Within DFT-HSE06, F on O's site next to Nb on Hf's site in monoclinic HfO2 (P21/c) (charge -1, spin 1/2, on the O site with 3 Hf at a mean 2.08 Å, about C1 symmetry, nucleus: Hf with 7 O at 2.08 to 2.25 Å, 3.21 Å from the atom with the most spin) (remark: this charge is never the stable one) is found to have an integrated spin magnetization in the atom's Voronoi volume of -0.064 electrons, a l = 1 component of the spin population in the atom's PAW sphere of -0.001 electrons and a N_d↑ − N_d↓ in the atom's PAW sphere of -0.053 electrons.

MoF6 adsorbed on hydroxylated bixbyite In2O3(111), with 3.4 bridging OH per nm² (coverage 0.56 per nm², intact) was studied in r2SCAN+rVV10 (remark: at best metastable, as a reacted form is lower in r2SCAN+rVV10; a bond of the surface opens), where its E_def,surf equals 2.19 eV, its adsorbate preparation energy equals 3.65 eV, its adsorbate-surface interaction energy E_int at the adsorbed geometry equals -8.04 eV and its dispersion component of the adsorption energy from the nonlocal correlation functional equals -0.44 eV.

V_Ga close to the coherent In₀.₅Ga₀.₅As/InP(001) heterointerface, In₀.₅Ga₀.₅As strained to InP (2.3 Å into the In0.5Ga0.5As from interface 1, at a site bonded to 4 As, Fermi level at the VBM of In0.5Ga0.5As, against α-Ga) was studied in DFT-r2SCAN (remark: one site in one model; the defect moves or rebonds away from this site; not converged with the cell's size; not checked against measurements), where its E^f (q = +1) equals 2.82 eV, its E^f (q = 0) equals 3.24 eV and its E^f (q = -1) equals 3.53 eV.

Within DFT-PBEsol, orthorhombic antipolar ZrO₂ (space group No. 61, Pbca) containing zinc on 3.12% of its cation sites and charge-balancing oxygen vacancies on 1.56% of its O sites (clamped to the polar phase's (111) plane at 0% biaxial strain, in its own lowest orientation, one quasi-random Zr31ZnO63 cell) (remark: not checked against measurements) is found to have a shortest cell edge in the pseudocubic setting of 5.033 Å, an intermediate pseudocubic lattice parameter of 5.082 Å and a long-axis lattice parameter of the pseudocubic cell of 5.253 Å.